Simulation summary

r²SCAN predicts that SrCa2YPt (P4/mmm) has a mean Bader charge (Sr) of 0.77 e, a mean Bader charge (Ca) of 1.20 e, a mean Bader charge (Y) of 0.24 e and a mean Bader charge (Pt) of -3.41 e.

r²SCAN gives CoCN2 (P63/mmc) a distance to the next valence band of its spin of 0.33 eV.

r²SCAN predicts that orthorhombic SrNa4Cl6 (No. 63) has a hole mass (along c) of 2.0 m_e, a hole mass (along b) of 4.1 m_e and a hole mass (along a) of 5.1 m_e.

r²SCAN gives TiW (Amm2) a unscreened plasma energy of free electrons of 4.56 eV, a least unscreened plasma energy over polarisations of 4.11 eV, a plasmonic quality −ε1/ε2 at 633 nm of 0.16, a sunlight absorbed by an opaque piece of 37 %, a daylight through a 10 nm film of 25 % and a mean interband ε2 from 800 to 2500 nm of 59.

r²SCAN predicts that monoclinic Ag2Na3KP2 (No. 6) has a volume of 23.3 Å³ per atom.

r²SCAN gives orthorhombic GaTb (No. 63) an electrons per atom (filled shells, Tb 5d) of 2.0, a band centre from the Fermi level (filled shells, Tb 5d) of -1.55 eV, an electrons per atom (filled shells, Ga 4s) of 1.1, a band centre from the Fermi level (filled shells, Ga 4s) of -6.12 eV, an electrons per atom (filled shells, Ga 4p) of 2.4 and a band centre from the Fermi level (filled shells, Ga 4p) of -1.75 eV.

r²SCAN predicts that tetragonal Mo6WV (No. 123) has an interband ε2 (3 eV) of 23 and an interband ε2 (5 eV) of 20.

r2SCAN+rVV10 gives monoclinic Sc2K2TeS6 (No. 12) a formation energy of -1.49 eV per atom.

r2SCAN+rVV10 gives tetragonal In2CdF4 (No. 139) a hole mass (in the ab plane) of 1.2 m_e and a hole mass (along c) of 0.29 m_e.

r²SCAN gives monoclinic Pd2Ca3As4 (No. 12) a mean interband ε2 from 800 to 2500 nm of 5.3.

r²SCAN gives hexagonal Pt3SrSi2 (No. 194) a reflectance (450 nm) of 40 %, a reflectance (550 nm) of 60 %, a reflectance (633 nm) of 60 % and a reflectance (650 nm) of 63 %.

r²SCAN predicts that tetragonal PtPdLaSi2 (No. 129) has a states at the Fermi level per eV per atom of its element (La 5d) of 0.67, a states at the Fermi level per eV per atom of its element (La 4f) of 0.084, a states at the Fermi level per eV per atom of its element (Pd 4d) of 0.34, a states at the Fermi level per eV per atom of its element (Pt 5d) of 0.18 and a states at the Fermi level per eV per atom of its element (Si 3p) of 0.41.

r²SCAN gives Ru3RhAl4 (P4/mmm) a wavelength (dip in reflectance) of 530 nm and a reflectance (dip in reflectance) of 34 %.

r²SCAN gives monoclinic PtMg2Si2 (No. 12) a mean interband ε2 from 800 to 2500 nm of 23.

r²SCAN gives orthorhombic CoFeMn2P2 (No. 26) a states at the Fermi level of 0.44 per eV per atom.

r²SCAN gives orthorhombic perovskite cadmium hafnate a field gradient Vzz (Cd) of -6.58 ×10²¹ V/m², a field gradient's asymmetry (Cd) of 0.16, a field gradient Vzz (Hf) of 8.87 ×10²¹ V/m², a field gradient's asymmetry (Hf) of 0.06, a quadrupole coupling size (Hf) of 723 MHz and a highest NQR line (Hf) of 155 MHz.